At the DFT (r2SCAN) level, Al2 Ba1 O6 Zr1 [P4/mmm, tetragonal] shows an a-axis lattice constant of 3.744 angstrom, a c-axis length of 7.462 angstrom, a D_calc of 6.008 g/cm3, a mean nearest-neighbour (NN) spacing of 1.998 angstrom, a shortest Zr nearest-neighbour distance of 2.454 angstrom and a distance from Zr to its farthest first-shell neighbor of 2.648 angstrom.